ordered Mg$_{0.4}$Zn$_{0.6}$O (Imm2, No. 44)
functional: r2SCAN
unit cell dimension a: 3.236 Å
unit cell dimension b: 16.15 Å
lattice parameter c: 4.525 Å

ordered Hf$_{0.5}$ZrTi$_{0.5}$N (Amm2, No. 38)
functional: PBEsol
unit cell dimension a: 3.197 Å
unit cell dimension b: 7.618 Å
lattice parameter c: 7.215 Å
mass density: 8.255 g/cm³
mean nearest-neighbour (NN) spacing: 2.165 Å
separation of the closest pair of atoms: 2.101 Å

tetragonal stannous oxide, aluminum-on-tin substitution, -0.75% (001) epitaxial strain, dopant fraction 1/16
functional: PBE+D3(BJ)
unit cell dimension a: 3.808 Å
lattice parameter c: 4.689 Å
mean distance between the dopant and its 4 nearest neighbours: 1.829 Å
atomic volume change ΔΩ/Ω$_{0}$: -1.890 %

high-pressure rhombohedral KO$_{3}$Cl, barium-on-potassium substitution, 1/7 substitution
functional: PBEsol
unit cell dimension a: 5.726 Å
lattice parameter c: 8.356 Å
mean distance between the dopant and its 9 nearest neighbours: 2.822 Å
atomic volume change ΔΩ/Ω$_{0}$: -2.399 %

TiCo4Al (F-43m), In substituting for Al, 1 in 4
functional: PBEsol
unit cell dimension a: 6.554 Å
mean distance between the dopant and its 16 nearest neighbours: 2.792 Å
atomic volume change ΔΩ/Ω$_{0}$: 2.165 %

Nb$_{5}$C$_{2}$N$_{3}$ (Cm, No. 8)
functional: r2SCAN
unit cell dimension a: 7.726 Å
unit cell dimension b: 2.992 Å
lattice parameter c: 10.03 Å

LiInO (P4/mmm, No. 123), magnesium-on-lithium substitution, -1.5% biaxial strain in the (001) plane (indexed on the ordered cell), 12.5% Mg doping
functional: PBEsol
unit cell dimension a: 2.938 Å
lattice parameter c: 4.566 Å
mean distance between the dopant and its 4 nearest neighbours: 2.031 Å
atomic volume change ΔΩ/Ω$_{0}$: 2.335 %

AlGa$_{2}$P$_{3}$ (Cm, No. 8)
functional: r2SCAN
unit cell dimension a: 6.685 Å
unit cell dimension b: 11.58 Å
lattice parameter c: 3.862 Å